Computed values

formula; space group; case; method; remark; result
hexagonal La2O3; -; fluorine replacing oxygen neighboring an oxygen vacancy (F_O–V_O), charge -2, spin 3/2, on the O site with 6 La at a mean 2.73 Å and the O site with 4 La at a mean 2.39 Å, about Cs symmetry, nucleus: La with 6 O at 2.41 to 2.86 Å, 3.69 Å from the atom with the most spin; r²SCAN on HSE06 geometries; the ground state is unsure; net unpaired spin inside the atomic Voronoi polyhedron 0.171 electrons
bare wurtzite ZnO(10-10); -; ordered monolayer of the thiol C6H5F9S (R-SH → RS* + H*, R = 1H,1H,2H,2H-perfluorohexyl, H* on a surface anion), surface density 2.98 molecules per nm², 1 in each cell; rev-vdW-DF2; this kind of calculation missed its lab check; monolayer thickness d between the uppermost atoms of the uncoated substrate and of the molecules, neglecting H 8.2 Å
reactant complex of the gas-phase reaction Hf(CH3O)(MeCp)2(CH3) + HOSiH2OSiH2OH → Hf(OSiH2OSiH2OH)(CH3O)(MeCp)2 + CH4; -; "singlet; path: direct proton transfer from the second OH; second reactant: a molecular model of a pair of neighbouring silanols; surface modeled: silica"; ωB97M-V//ωB97X-D3(BJ); not checked against measurements; 298 K enthalpy referenced to the isolated reactants -57.9 kJ/mol
the reactant complex of the gas-phase abstraction V(N(CH3)2)4 + CH3 → V(CH3NCH2)(N(CH3)2)3 + CH4; -; triplet; ωB97X-D3(BJ); -; "C–H separation for the bond that undergoes scission in the reaction 1.10 Å; Mayer bond order (MBO) of the C–H bond cleaved during the reaction 0.94; C-H internuclear distance for the bond formed in going from reactants to products 2.93 Å; Mayer bond order of the C–H bond formed in the reaction 0.00"
the reaction Mo(PhEt)2* → Mo(cyclo[C(CHCH3)CHCHCHCHCH])(PhEt)* + H* on Mo(321) precovered with 0.6 PhEt per nm²; -; 1.67 nm² cell, PhEt: ethylbenzene; harmonic transition-state theory on RPBE//rev-vdW-DF2; "an adsorbate's ring lies on the surface, and has nearly left its metal; may be too fast, as any rise to the separated fragments isn't counted"; "decadic logarithm of the forward rate coefficient in s⁻¹ at 200 °C 3.6; decadic logarithm of the forward rate coefficient in s⁻¹ at 300 °C 5.1; decadic logarithm of the forward rate coefficient in s⁻¹ at 400 °C 6.2"
amorphous oxide with a metal composition of In:Ga:Zn = 3:2:1; -; "Ga atom (bonded to 4 O; 3.91 Å from the defect) at interstitial H (charge -1; as H on metal; nearest metals In at 1.8 Å, In at 1.9 Å, Ga at 2.9 Å, Ga at 3.0 Å and Ga at 3.1 Å)"; DFT (r2SCAN); "not checked against measurements; a learned potential made the glass; usually not the lowest form at this charge; includes a lasting rearrangement of the glass; without the cell's charged background, about 0.2 eV higher per unit of positive charge; with the core hole its sign may differ"; "Ga 1s binding energy shift without final-state effects, relative to the Ga average in the defect-free film 0.17 eV; initial-state Ga 1s core-level shift (CLS) from the same atom's binding energy in the pristine structure -0.04 eV"
bare bixbyite In2O3(111); -; Mo atom (bonded to 2 O and 2 Cl, and to O of the surface) of intact adsorbed MoO2Cl2, coverage 0.56 per nm²; r²SCAN ΔSCF on r²SCAN+rVV10 geometries; "not checked against measurements; at best metastable, as a reacted form is lower; less sure, as electrons probably drifted into a level that the hole pulls down; less sure for a transition metal in a compound"; "Mo 3d5/2 XPS chemical shift vs. Mo bonded to 2 O and 2 Cl in MoO2Cl2 vapor -2.00 eV; final-state (relaxation) contribution to the Mo 3d5/2 binding-energy shift vs Mo bound to 2 O and 2 Cl in gaseous MoO2Cl2 -2.08 eV"
Ni atom dissolved interstitially in amorphous Ni55W45; -; starting positions at the largest voids, after relaxation, mean over sites; RPBE on r²SCAN geometries; "not checked against measurements; a learned potential made the glass"; E_sol (ref. bulk Ni) 0.17 eV
ferroelectric orthorhombic HfO2; -; titanium replacing hafnium neighboring yttrium replacing hafnium (Ti_Hf–Y_Hf), charge 0, spin 1/2, about C1 symmetry, nucleus: O with 3 Hf at 2.05 to 2.15 Å, 2.71 Å from the atom with the most spin; hybrid DFT (HSE06); "a lower, rearranged state exists; the electron may be partly the host's own"; "smallest-magnitude principal value of the ¹⁷O hyperfine tensor 0.13 MHz; intermediate-magnitude principal value of the ¹⁷O hyperfine tensor 0.34 MHz; ¹⁷O HFC principal value A_ii (greatest in magnitude) -17.5 MHz; core contribution to the ¹⁷O Fermi contact term 4.85 MHz"
N-doped CdTe (F-43m, 9.0×10²⁰ cm⁻³, 6.25% of Te sites substituted); -; non-SOC calculation, ordered array of charge-neutral dopants, undoped r2SCAN+rVV10 cell parameters; LAK on r²SCAN geometries; not checked against measurements; "hole Fermi energy measured down from the top of the valence band 0.172 eV; E_C − E_F 1.200 eV"
alpha-quartz SiO2; P3221; B on Si's site next to Zr on Si's site, in its lowest form at each charge; hybrid DFT (HSE06); "the supercell may bias an open shell's anisotropy; not checked against measurements"; "dE_f/dε for biaxial strain in the (001) plane, tension positive, q = 0 -18 meV/%; lowest slope of formation energy vs. tensile strain among defect orientations, uniaxial stress along [100], charge 0 -43 meV/%; highest slope of formation energy vs. tensile strain among defect orientations, uniaxial stress along [100], charge 0 48 meV/%"
gaseous BMe2(NiPr2); -; name: (diisopropylamino)dimethylborane; binary-encounter-Bethe (BEB) theory on Hartree-Fock orbitals with an ωB97M-V threshold; not checked against measurements; "total ionisation cross section σ_ion for 70 eV electrons 25.4 Å²; total ionisation cross section σ_ion for 100 eV electrons 24.8 Å²; total ionisation cross section σ_ion for 200 eV electrons 19.7 Å²; total ionisation cross section σ_ion for 500 eV electrons 11.5 Å²; total ionisation cross section σ_ion for 1000 eV electrons 6.98 Å²"
Ta on Ru's site in amorphous Ru50Ti50; -; mean over sites; DFT (r2SCAN); "not checked against measurements; a learned potential made the glass"; substitutional energy with respect to bulk tantalum and bulk ruthenium 0.73 eV
CuAu-ordered AlGaAs2; -; palladium replacing gallium (Pd_Ga), ordered alloy, elemental reference states for all atomic chemical potentials; r²SCAN with HSE06 band edges; not checked against measurements; "defect formation energy at mid-gap 2.16 eV; preferred defect charge q with the electron chemical potential at mid-gap -1 e"
amorphous oxide with a metal composition of In:Ga:Zn = 10:1:1; -; In atom (bonded to 5 O at 2.09 to 2.18 Å), defect-free quenched configuration #5; r²SCAN with semicore states; "such values missed their lab check, which had only other elements; a learned potential made the glass"; C_Q(¹¹⁵In) 170 MHz
SiCl2OH* on Mo3Si(110) (Si-terminated) with 11.8 O per nm² pre-adsorbed; -; surface cell area 1.35 nm²; RPBE//rev-vdW-DF2; "the same calculation in rev-vdW-DF2 missed its lab check on clean surfaces; the surface itself rearranges; the layer rearranges into a lower form than its reference"; "formation energy ΔE_f with respect to gaseous H2O, SiH4, HCl and H2 -1.53 eV; adsorption energy difference from the bare surface (positive if weaker) 1.04 eV"
gaseous SiCl3(hmds); -; name: (bis(trimethylsilyl)amino)trichlorosilane; G0W0@ωB97X-D3(BJ)//ωB97X-D3(BJ); -; "ionisation energy of occupied level 13, counted from the highest, degenerate levels grouped 15.1 eV; ionisation energy of occupied level 14, counted from the highest, degenerate levels grouped 15.7 eV; ionisation energy of occupied level 15, counted from the highest, degenerate levels grouped 16.8 eV; ionisation energy of occupied level 16, counted from the highest, degenerate levels grouped 17.6 eV"
amorphous oxide with a metal composition of In:Ga:Zn = 5:1:6; -; "O atom (neighbours Ga at 1.86 Å (which has 4 O), Ga at 1.92 Å (3 O), In at 2.11 Å (6 O); 3.03 Å from the defect) at an O vacancy with one H 2.7 Å away (charge -1; as H on metal; the missing O was bonded to 1 In, 1 Ga and 1 Zn; the metals nearest to the vacant site are Ga at 1.6 Å, Zn at 1.7 Å, In at 2.3 Å, Zn at 3.2 Å and Zn at 3.7 Å)"; r²SCAN ΔSCF; "not checked against measurements; a learned potential made the glass; it may ionize in a larger cell; metals trap two of the electrons, and in HSE06 such forms are almost never as stable as charge +1; without the cell's charged background, about 0.2 eV higher per unit of positive charge"; O 1s chemical shift in binding energy, referenced to the average of all O sites in the defect-free film 0.23 eV
reaction Zr(CH3O)(MeCp)2(CH3)* → Zr(CH3O)(MeCp)2* + CH3* on Si-terminated ZrSi2(021) (axes c < a < b); -; -; r²SCAN+rVV10//rev-vdW-DF2; this method puts whole depositions too far uphill; reaction energy at infinite separation of the adsorbed species -1.20 eV
interstitial C near the interface of SiO2 on the polar faces of 4H-SiC (model 3); -; 1.5 Å into the 4H-SiC from interface 1, the Si face, (0001), of 4H-SiC against SiO2, bonded to 2 C + 1 Si at charge +2, bonded to 1 C + 3 Si at charge -2; DFT (r2SCAN); "one site in one model; its depth differs with its charge; the same calculation in HSE06 missed its lab check"; (0/-1) charge transition level above the VBM of 4H-SiC 2.08 eV
zinc blende ZnS(110), unpassivated; -; etch step HF(g) → F (on 1 Zn) + H (on 1 S), with the surface's Zn-S parted (HF splitting its H-F bond, starting over Zn and S), 1.22 nm² surface cell; ωB97M-V//r²SCAN+rVV10; "not checked against measurements; the product is barely a minimum"; reverse barrier 0.03 eV
solid Sr(C13H23)2(thf) (C13H23 has SMILES C=C(C=C([CH2-])C(C)(C)C)C(C)(C)C); -; P-1 molecular crystal with 4 formula units in the primitive unit cell; rev-vdW-DF2; -; "mean Sr–O bond distance 2.540 Å; mean Sr–C bond distance 2.888 Å; smallest intermolecular C–H separation 2.58 Å; closest intermolecular H···H contact 2.03 Å; closest intermolecular C···C contact 3.57 Å"
In-Zn-O in the amorphous phase (In:Zn at. ratio 1:5); -; Zn atom (bonded to 4 O at 1.95 to 2.06 Å), defect-free quenched configuration #5; r²SCAN with semicore states; "such values missed their lab check; a learned potential made the glass"; electric quadrupole interaction constant C_Q(⁶⁷Zn) 19.0 MHz
two-HF pathway for Si–N cleavage of the silicon nitride model cluster Si(NH2)F2-N(SiH3)2 in water; -; 3 extra explicit H2O, [preassociated etchant] = 1 M, associative mechanism; LC-ωPBE-D3(BJ)/SMD//B3LYP-D4; "this method missed its lab check; rough, as its top isn't a saddle; ωB97M-V's Si-N barriers are far below those from measured etch rates"; "activation free energy at 25 °C (largest rise from the reactants or any earlier minimum) 39.7 kJ/mol; log10 of the Eyring rate constant per bond (s⁻¹) at 25 °C and 1 M preassociated etchant 5.8"
BPSG with an atomic ratio B:P:Si = 3:2:14 (modeled as Si28B6P4O75); -; reaction Si-O + HBr → Si-Br + H-O of one molecule with one Si-O bond, at one 1.62 Å bond picked for a low transition state, with the attacked Si bonded to 4 O, and the leaving O to 1 B and 1 Si at an angle of 123° to the bond, at the transition state; r²SCAN+rVV10; "the glass is a bond-switching model; a higher saddle may lie on the way"; "attacked-Si Bader charge 3.12 e; Bader charge on the leaving O atom -1.47 e; Bader charge of the bromine from the molecule -0.66 e; net Bader charge on the transferring H 0.66 e"
gaseous FeBr(CO)4; -; name: bromotetracarbonyliron; binary-encounter-Bethe (BEB) theory on G0W0 levels//ωB97X-D3(BJ); not checked against measurements; "maximum of the total ionization cross section σ_ion(E) for electron collisions 19.3 Å²; electron energy at which the ionization cross section peaks 92 eV"
AlIr; Pm-3m, No. 221; ruthenium diffusion by exchange with a vacancy, begun from Ru on an Al site and an Al vacancy, lowest pair configuration with Ru relocated to an Ir site; DFT (r2SCAN); "not checked against measurements; the ideal crystal is unstable in this method; the host rearranges differently round the pair and the lone vacancy"; E_b(solute–vacancy), with E_b > 0 for attraction 0.04 eV
ZrO2; Pca21, No. 29; polar orthorhombic, shortest axis b and longest a, shear system (110)[001], other five stress components relaxed; DFT (r2SCAN); -; lowest Christoffel eigenvalue ρv² over all propagation directions at 7.9% shear strain 5.6 GPa
formation of H2O and SiH2(OH)2 from H2O2 and SiH3(OH) in aqueous solution; -; undissociated solutes at 1 mol L⁻¹ in pure water, no explicit solvent molecules; PBE0-D3(BJ)/SMD//B3LYP-D4; checked against only a few measurements; Δ_rG(25 °C) -435.2 kJ/mol
CdMg3Te4; P-43m, No. 215; vanadium replacing cadmium, ordered alloy, elemental reference states for all atomic chemical potentials; r²SCAN+rVV10 with HSE06 band edges; not checked against measurements; "defect formation energy at mid-gap 0.94 eV; preferred defect charge q with the electron chemical potential at mid-gap 0.00 e"
beryllium- and germanium-codoped wurtzite GaN, with 16.7% and 16.7% of cation sites occupied, respectively; -; 0 GPa, Ga32Be8Ge8N48 quasirandom supercell, single configuration; r²SCAN+rVV10; not checked against measurements; electromechanical coupling coefficient k_t² 0.9 %
SiH3N(CH3)2(ads) on NiSi2(111) (Si-term., 1.7 PF3/nm² preadsorbed); -; surface cell area 1.15 nm²; RPBE//rev-vdW-DF2; "the same calculation in rev-vdW-DF2 missed its lab check on clean surfaces; an adsorbed state may be short-lived"; "adsorption energy E_ads (negative = bound) -0.09 eV; adsorption energy difference from the bare surface (positive if weaker) -0.25 eV"